Computed values

We ran DFT (r2SCAN) on mullite-type Al4Bi2O9 and found that its lattice thermal conductivity along the a axis at room temperature from the Boltzmann transport equation with r2SCAN is 7.72 W/(m·K), its κL along b at room temperature (r2SCAN, phonon BTE) is 9.13 W/(m·K), its c-axis lattice thermal conductivity at room temperature from the Boltzmann transport equation with r2SCAN is 9.46 W/(m·K), its phonon mean free path at 50% cumulative lattice thermal conductivity at room temperature (BTE, r2SCAN) is 105.0 nm, its isotopically pure average lattice thermal conductivity at room temperature (r2SCAN, BTE) is 8.81 W/(m·K) and its four-phonon scattering fraction for heat-carrying modes at room temperature from the Boltzmann transport equation with r2SCAN is 5.1 %.

When Sn3Pr5 (space group I4/mcm) is calculated with DFT (r2SCAN) (remark: 4f moments left out; the magnetic order is undecided), the net spin moment is 0.4 Bohr magnetons per atom.